## Rb<sub>2</sub>SbF<sub>5</sub> (rubidium pentafluoroantimonate) [I4mm]
r2SCAN meta-GGA results
total magnetic moment per atom: 0.0 μ_B/atom

## KAlMo<sub>2</sub>O<sub>8</sub> (potassium aluminum molybdate) [P-3m1]
r²SCAN+rVV10 results
shear modulus μ: 32 GPa
E: 80 GPa

## CsGaI<sub>4</sub> (cesium tetraiodogallate) [I-4]
r²SCAN+rVV10 results
E<sub>f</sub>: -1.0 eV per atom

## NbS<sub>2</sub>Br<sub>2</sub> [C2/m]
HSEsol results
E<sub>f</sub>: -1.0 eV per atom

## C3H6PN [P1]
r²SCAN+D4 results
total magnetic moment per atom: 0.0 μ_B/atom

## TlCoIO<sub>6</sub> [P312]
r²SCAN+U results
mass density: 7.29 g/cc
energy above the convex hull of competing phases: -5 meV per atom
electronic density of states at the Fermi level N(E<sub>F</sub>): 0.07 per eV per atom

## VMoO<sub>3</sub>F [Amm2]
r²SCAN+U results
maximum atomic magnetic moment μ<sub>max</sub>: 1.44 μB
J<sub>s</sub>: 0.69 T
magnitude of the spin polarization at the Fermi level: 100 %
energy change from FM to the most stable non-FM ordering: 55 meV per magnetic atom

## PtGeBr6 [R-3]
rev-vdW-DF2 results
calculated E<sub>gap</sub>: 0.8 eV

## SrFe(SO<sub>4</sub>)<sub>2</sub> [P-1]
r²SCAN+U results
volume per atom: 13 Å^3/atom

## Pb2(SO4)F2 [C2/m]
r²SCAN+rVV10 results
E<sub>f</sub>: -1.8 eV per atom

## Cs<sub>2</sub>O (cesium oxide) [Fm-3m]
r²SCAN+rVV10 results
calculated E<sub>gap</sub>: 2.0 eV
lab value: Cs2O (R-3m): band gap 2.0 eV (n-type)

## KSbS2 [C2/c]
r²SCAN+rVV10 results
mass density: 3.26 g/cc
energy above the convex hull of competing phases: -24 meV per atom
cohesive energy E<sub>c</sub>: 3.34 eV per atom
lab value: density 3.19 g/cm³ (direct density measurement)